First-principles data

| Crystal | Symmetry | System | Functional | Remark | Result | measured |
|---|---|---|---|---|---|---|
| (001)-oriented Sr$_{23}$ZnZr$_{4}$O$_{32}$ surface | Cm, monoclinic | - | DFT (r2SCAN) | - | γ$_{surf}$ 0.65 J/m2 | - |
| AuVO$_{4}$ | Imma, orthorhombic | - | DFT (r2SCAN) | - | total magnetic moment per atom 0.15 μB/atom | - |
| Dy$_{2}$Mo$_{3}$O$_{12}$ | P$\bar{4}$2$_{1}$m, tetragonal | - | a search for hops corrected in HSE06 (with a learned potential, which alone relaxed some or all structures) | here with no correction for the supercell's size | HSE06 hydrogen interstitial migration energy for three-dimensional diffusion 1.97 eV | - |
| chalcopyrite BeSiAs$_{2}$ | - | interstitial H atom (H$_{\mathrm{i}}$) | the study of a defect in HSE06 (with r2SCAN's lattice and size correction) | - | donor level below the CBM (HSE06) 0.75 eV; HSE06 acceptor ionisation energy of the defect, measured from the top of the valence band 0.89 eV; HSE06 energy separation between the deepest defect level and the nearest band edge 0.75 eV; E$_{f}$(H_i⁺, E$_{F}$ = E$_{VBM}$) from HSE06 referenced to H$_{2}$(g) 1.30 eV | - |
| Sr2TiGeO6 | P4/mmm | - | DFT (r2SCAN) | - | average volume per atom 11.5 Å³/atom | - |
| Sn$_{12}$Ge$_{11}$TeO$_{48}$ | P2/m, monoclinic | - | B3LYP | - | calculated SOC-corrected band gap 1.87 eV; energy relative to the most stable decomposition products 104 meV/atom | - |
| YNb$_{3}$O$_{6}$ | R$\bar{3}$, rhombohedral | - | DFT (r2SCAN) | - | elongation of the Wulff shape 1.08; particle flatness (Wulff model) 1; Wulff area fraction of the main facet family 55 %; Wulff-shape surface energy Σγ_hkl A$_{hkl}$/ΣA_hkl 0.81 J/m2; ΔE$_{f}$ (5 nm particle) -2.756 eV atom⁻¹; Wulff shape sphericity Ψ 0.88 | - |
| Li2CdSiO4 | I-42m | - | DFT (r2SCAN) | - | enthalpy of formation -2.38 eV atom⁻¹ | - |
| MnNi$_{3}$Sn$_{2}$ | P$\bar{3}$m1, trigonal | - | DFT (r2SCAN) | - | enthalpy of formation -0.17 eV atom⁻¹ | - |
| Ba$_{3}$V$_{6}$O$_{17}$(O$_{2}$) | P1, triclinic | - | r2SCAN0 | - | average volume per atom 15.1 Å³/atom | - |
| Sr$_{2}$Pb$_{2}$Ti$_{3}$O$_{10}$ | Imm2, orthorhombic | - | DFT (r2SCAN) | - | enthalpy of formation -2.90 eV atom⁻¹ | - |
| Lu2O2Se | P-3m1 | - | r2SCAN+rVV10 | - | total magnetic moment per atom 0.00 μB/atom | - |
| (0001)-oriented V$_{3}$Te$_{3}$I surface | P3m1, trigonal | - | r2SCAN+D4 | - | γ$_{surf}$ 0.12 J/m2 | - |
| Sr$_{2}$NiO$_{4}$ | I4/mmm, tetragonal | - | r2SCAN+U | - | density ρ 5.48 g/cc; energy relative to the most stable decomposition products 34 meV/atom; density of states at the Fermi level 0.65 per eV per atom | - |
| VSb$_{2}$ | Pnnm, orthorhombic | nonmagnetic calculation | DFT (r2SCAN) | - | enthalpy of formation 0.07 eV atom⁻¹ | - |
| Lu$_{2}$MgSiO$_{6}$ | P2$_{1}$/c, monoclinic | - | hybrid DFT (HSE06) | - | calculated E$_{g}$ (direct) 7.71 eV | - |
| Ti4Al2Te | P4/nmm | - | DFT (r2SCAN) | - | average volume per atom 17.3 Å³/atom | - |
| BaSr8CaSi4Se8 | R-3m | - | hybrid DFT (HSE06) | - | calculated electronic band gap 0.00 eV | - |
| Sc2Fe2RuAl | Cmcm | - | DFT (r2SCAN) | - | enthalpy of formation -0.41 eV atom⁻¹ | - |
| (110)-oriented BiTh$_{2}$TaO$_{8}$ surface | I$\bar{4}$2m, tetragonal | - | DFT (r2SCAN) | perhaps lowered by a distortion | γ$_{surf}$ 1.04 J/m2 | - |
| LaGa2 | P6/mmm | - | revTPSS | - | total magnetic moment per atom 0.00 μB/atom | - |
| Be7H4Te5 | P1 | - | r2SCANh | - | calculated electronic band gap 3.20 eV | - |
| Cu$_{2}$CdSiS$_{4}$ | I$\bar{4}$2m, tetragonal | - | hybrid DFT (HSE06) | - | calculated electronic band gap 2.35 eV | Cu2CdSiS4 (wurtz-stannite, Pmn21): band gap = 2.45 eV (300 K, indirect) |
| SrLa$_{3}$MgCoO$_{8}$ | Amm2, orthorhombic | - | r2SCAN+U | - | average volume per atom 13.5 Å³/atom | - |